DFT results

Compound & Symmetry & Functional & Result \\
\hline
ScCuCaTeS$_2$ & #63 & r2SCAN shifted to the HSE06 gap & refractive index at 589 nm (along a) 3.12; refractive index at 589 nm (along b) 2.96; refractive index at 589 nm (along c) 3.59 \\
Hf2TiIn & I4/mmm & DFT-r2SCAN & states at the Fermi level 0.66 per eV per atom \\
Mg$_3$ScLa$_4$ & #123 & DFT-r2SCAN & plasma frequency 2.72 eV; rms Fermi velocity 2.88 ×10⁵ m/s; resistivity times mean free path 21.3 ×10⁻¹⁶ Ω m²; lowest plasma frequency 1.83 eV; highest plasma frequency 3.07 eV; resistivity times mean free path along best axis 16.9 ×10⁻¹⁶ Ω m² \\
Fe$_7$MnSr$_7$BaO$_{24}$ & #160 & r2SCAN+U & mean Bader charge (Ba) 1.57 e; mean Bader charge (Sr) 1.63 e; mean Bader charge (Mn) 1.97 e; mean Bader charge (Fe) 1.96 e; mean Bader charge (O) -1.20 e \\
Pd$_5$CaSi & #123 & DFT-r2SCAN & plasma frequency 4.13 eV; rms Fermi velocity 7.09 ×10⁵ m/s; resistivity times mean free path 20.8 ×10⁻¹⁶ Ω m²; lowest plasma frequency 4.02 eV; highest plasma frequency 4.33 eV; resistivity times mean free path along best axis 17.8 ×10⁻¹⁶ Ω m² \\
C$_{15}$H$_{15}$FN$_2$OS & #9 & r2SCAN+rVV10 & mean electron effective mass 7.40 electron masses \\
LiWF5 & C2/c & r2SCAN+U & electron mass (along a) 16 m_e; electron mass (along b) 22 m_e \\
Pd$_2$TeSe$_3$ & #12 & r2SCAN+rVV10 & electrons per atom (filled shells, Pd 4d) 8.9; band centre from the Fermi level (filled shells, Pd 4d) -3.90 eV; electrons per atom (filled shells, Te 5s) 1.9; band centre from the Fermi level (filled shells, Te 5s) -11.70 eV; electrons per atom (filled shells, Te 5p) 3.9; band centre from the Fermi level (filled shells, Te 5p) -3.64 eV \\
AuIrTi$_6$ & #200 & DFT-r2SCAN & log moment slope with log volume 1.68; hydrostatic bulk modulus 160 GPa \\
Ga$_3$AuPt$_2$Mg$_3$ & #189 & DFT-r2SCAN & interband ε2 (0.5 eV) 79; interband ε2 (0.75 eV) 42; interband ε2 (1 eV) 43; interband ε2 (1.25 eV) 52; interband ε2 (1.5 eV) 36; interband ε2 (2 eV) 21 \\
TaPd8Au2 & C2/m & DFT-r2SCAN & absorption of a small sphere in water (400 to 700 nm) 13 μm²/μm³; absorption of a small sphere in water (700 to 1350 nm) 3.0 μm²/μm³ \\
Pt$_4$Pd$_3$Ir & #139 & DFT-r2SCAN & net magnetic moment 0.00 μB per atom \\
Y6IrSe3S2 & C2/m & DFT-r2SCAN & interband ε2 (0.5 eV) 59; interband ε2 (0.75 eV) 33; interband ε2 (1 eV) 23; interband ε2 (1.25 eV) 13; interband ε2 (1.5 eV) 6.9; interband ε2 (2 eV) 5.0 \\
MgCaCs$_2$P$_2$ & #115 & r2SCAN + spin-orbit coupling & r2SCAN gap with the coupling 1.81 eV \\
Ni$_3$Y$_2$P$_4$ & #115 & DFT-r2SCAN & permittivity at 633 nm (ε1) 2.4; permittivity at 633 nm (ε2) 14 \\
NpNaCs$_2$F$_6$ & #225 & r2SCAN+U & sizes of spin moments (with spin-orbit coupling, Np) 3.30 μB; net spin moment (with spin-orbit coupling) 3.88 μB per formula unit \\